Simulation summary

hexagonal Sc₆NiTe₂ (P6̄2m, No. 189); r2SCAN+rVV10; magnetic moment per atom: 0.1 μ_B/atom